DFT results

the Hf2Ti3Ge4 (010) surface [P21/c, no. 14] (6.8 Å film) was studied in PET-OMAD-S (machine-learned potential), where its surface energy γ equals 2.17 J/m^2.

Within LDA, the BaIrGa2 (11-20) surface [R-3m, no. 166] (8.6 Å film) is found to have a work function of 3.42 eV.

Within optB88-vdW, a titanium substitutional on scandium (TiSc) in Sc3C2 [R-3c, no. 167] (1 in 18) (remark: doubtful: it includes the strain energy of another functional's geometry) is found to have a substitution energy of -0.02 eV.

Within PET-MAD-S 1.6 (machine-learned potential), the ScAgGe (10-10) surface [P-62m, no. 189] (7.9 Å film) is found to have a surface energy γ of 1.45 J/m^2.

Within HISS, the Nb2Co2In (101) surface [P4/mbm, no. 127] (7.0 Å film) is found to have an electronic DOS in a window of about ±0.2 eV centered on the Fermi energy of 0.352 states/eV per atom.

Within r²SCAN, the SrPd2InSn (100) surface [P4/nmm, no. 129] (9.3 Å film) is found to have an electronic DOS in a window of about ±0.2 eV centered on the Fermi energy of 0.569 states/eV per atom.

Within GGA-PBEsol, a (10-10)-oriented film of YCuPb (about 8 Å thick, with Ag for the outermost Cu) is found to have a work function of 4.50 eV.

the TbNi2B2C (100) surface [I4/mmm, no. 139] (7.0 Å film) was studied in HSE (remark: doubtful: it includes the strain energy of another functional's geometry), where its surface energy γ equals 2.27 J/m^2.

A lead substitutional on silver (PbAg) in Pt2AgB [P21/m, no. 11] (1 in 8) was studied in HSE, where its electronic DOS in a window of about ±0.4 eV centered on the Fermi energy equals 0.218 states/eV per atom.

Within PET-MAD-S 1.6 (machine-learned potential), MgRuGa [Amm2] is found to have a softest optical mode frequency at q = 0 (negative if unstable) of 75.47 cm^-1.

the SrSiAs2 (110) surface [I-42d, no. 122] (12.6 Å film) was studied in GGA-PBEsol, where its surface energy γ equals 0.58 J/m^2.

Within r²SCAN, a (100)-oriented film of Tc2P3 (about 10 Å thick, with As for the outermost P) is found to have a calculated E_gap of 0.00 eV.

Within r²SCAN, a selenium substitutional on phosphorus (SeP) in CrCoP [Pnma, no. 62] (1 in 8) (remark: doubtful: it includes the strain energy of another functional's geometry) is found to have a substitution energy of 1.59 eV.

Within GGA-PBEsol, neutral carbon at an interstitial site (C_i) in Ca2AgGa5 [P21/m, no. 11] (32-atom cell) is found to have an electronic DOS in a window of about ±0.4 eV centered on the Fermi energy of 0.318 states/eV per atom.

Within MS0, a tantalum substitutional on hafnium (TaHf) in CsRbAg2HfSe4 [P2, no. 3] (1 in 4) (remark: doubtful: the moment doesn't fit the electron count, so bands are partly filled on this k-mesh) is found to have a total magnetic moment per cell of 0.836 μB and a maximum site-projected spin moment of 0.482 μB.

RhCo3Pt2 [P-3m1, no. 164] was studied in r²SCAN, where its formation energy from the elements equals -0.03 eV atom⁻¹.

Within r²SCAN, CsClF2 [C2/m] is found to have a unit-cell parameter a of 8.562 Å, a lattice parameter b of 4.925 Å and a length of lattice vector c of 5.578 Å.

BaRhF6 [R-3m] was studied in MVS, where its maximum site-projected spin moment equals 0.669 μB.

Within WC, the Pd7Cu4In (001) surface [P-1, no. 2] (19.8 Å film) is found to have an electronic DOS in a window of about ±0.2 eV centered on the Fermi energy of 0.481 states/eV per atom.

Ga substituting for Zn (site 1 of 2) in CdHgZnSe3 [P3m1] (1 in 6) was studied in SOGGA, where its calculated occupied-unoccupied gap equals 0.000 eV.

Within rVV10, Sn5PbSe8 [C2/m, no. 12] is found to have an electronic DOS in a window of about ±0.4 eV centered on the Fermi energy of 0.505 states/eV per atom.

Within r²SCAN, the Sr2PtI (100) surface [P21/m, no. 11] (12.3 Å film) is found to have a work function of 2.15 eV.

Within r²SCAN+rVV10, a neutral missing chromium atom (VCr) in Mo2CrPtN [P4/mmm, no. 123] (30-atom cell, from the pure elements) (remark: doubtful: it includes the strain energy of another functional's geometry) is found to have a formation energy of 1.37 eV.

Within HSE12s, TaMn2Cr3 [Amm2, no. 38] is found to have an electronic DOS in a window of about ±0.4 eV centered on the Fermi energy of 0.564 states/eV per atom.

The (110) surface of Sc2ZnN [Cmcm] (9.3 Å film) was studied in HSE12s, where its calculated E_gap equals 0.00 eV.

An aluminum substitutional on chromium (AlCr) in NbCrN [P4/nmm, no. 129] (1 in 8) was studied in PBEsol+DMFT, where its maximum long-time d-shell magnetic moment in the paramagnetic phase equals 0.306 μB and its instantaneous d-shell moment (maximum over sites) equals 1.955 μB.

The (010) surface of TlCNS [Pbcm] (16.7 Å film) was studied in GGA-PBEsol, where its E_vac − E_VBM equals 5.57 eV.

A neutral Bi-on-Ag antisite (site 2 of 3) in Ba2Ag4Sn3Bi [P-4m2] (30-atom cell, from the pure elements) was studied in PET-OMAD-S (machine-learned potential), where its formation energy equals 0.10 eV.

the Ti5MnRh4 (110) surface [P4/mmm, no. 123] (6.3 Å film) was studied in r²SCAN (remark: doubtful), where its work function equals 4.21 eV.

Within r²SCAN+D3(BJ), an isolated sheet of ordered HfS0.5Se1.5 [Pmn21, no. 31] (2 layers) (remark: doubtful) is found to have an E_vac − E_VBM of 5.91 eV.

A silver substitutional on gold (AgAu) in B11 TiAu [P4/nmm, no. 129] (25% Ag) was studied in LDA, where its electronic DOS in a window of about ±0.4 eV centered on the Fermi energy equals 0.592 states/eV per atom.

alpha-manganese molybdate [C2/m, no. 12] was studied in PBEsol+DMFT (remark: not the ground state), where its maximum long-time d-shell magnetic moment in the paramagnetic phase equals 4.794 μB and its instantaneous d-shell moment (maximum over sites) equals 4.816 μB.